## BiAlRhO6 in P-31c
r²SCAN results
Bi 6s electron count per atom (filled states): 1.2
occupied Bi 6s band center relative to the Fermi level: -9.74 eV
Bi 6p electron count per atom (filled states): 1.1
occupied Bi 6p band center relative to the Fermi level: -5.33 eV
Al 3p electron count per atom (filled states): 0.6
occupied Al 3p band center relative to the Fermi level: -4.83 eV

## PdPt$_7$Cu$_4$ in P-3m1, no. 164
r²SCAN results
N(E$_F$) including spin-orbit coupling: 0.90 per eV per atom

## In$_3$Sn$_2$ in R-3m, no. 166
r²SCAN results
N(E$_F$) including spin-orbit coupling: 0.49 per eV per atom

## Co3TeO6 in R3
r²SCAN+U shifted to the HSE06 gap results
n(0): 2.06
high-frequency relative permittivity: 4.23
index of refraction at 589 nm: 2.12
Δn (long-wavelength limit): 0.045
birefringence at a wavelength of 589 nm: 0.050
threshold energy for direct absorption of 1 per micrometer: 3.35 eV

## Au$_2$AlTe$_3$ in Cc, no. 9
r²SCAN+rVV10 results
Au 5d electron count per atom (filled states): 9.7
occupied Au 5d band center relative to the Fermi level: -4.07 eV
Al 3p electron count per atom (filled states): 1.8
Te 5s electron count per atom (filled states): 1.7
occupied Te 5s band center relative to the Fermi level: -11.75 eV
Te 5p electron count per atom (filled states): 4.4

## AgMnCr$_4$S$_8$ in F-43m, no. 216
r²SCAN results
average Bader volume of Ag: 20.5 Å^3
average Bader volume of Mn: 13.8 Å^3
average Bader volume of Cr: 9.8 Å^3
average Bader volume of S: 23.3 Å^3

## V3CrFe2 in Cmmm
r²SCAN results
average Bader volume of V: 11.0 Å^3
average Bader volume of Cr: 13.8 Å^3
average Bader volume of Fe: 14.9 Å^3

## CsKAuP in P2$_1$/m, no. 11
r²SCAN+rVV10 results
energy separation between the two highest valence bands: 0.71 eV

## YTa$_2$Fe$_3$ in P4/mmm, no. 123
r²SCAN results
unscreened Drude ħω_p: 3.37 eV
lowest unscreened intraband plasma energy over electric-field directions: 2.74 eV
lowest plasmon frequency: 16.94 eV
solar absorptivity of the opaque material: 43 %
luminous transmittance T$_{lum}$ for a 10 nm thin film: 21 %
width of the photon-energy range with hyperbolic dispersion: 0.00 eV

## Cs$_4$OsO$_6$ in R-3c, no. 167
r²SCAN results
Cs 5p electron count per atom (filled states): 5.9
centroid of the occupied Cs 5p PDOS (E$_{VBM}$ = 0): -7.18 eV
Os 5d electron count per atom (filled states): 4.6
centroid of the occupied Os 5d PDOS (E$_{VBM}$ = 0): -4.90 eV
O 2p electron count per atom (filled states): 4.9
centroid of the occupied O 2p PDOS (E$_{VBM}$ = 0): -1.65 eV

## Cu3Co9O16 in C222
HSE results
theoretical energy gap: 2.46 eV

## TlCeTe$_2$ in R-3m, no. 166
r²SCAN+rVV10 results
atomic volume: 36.7 A^3/atom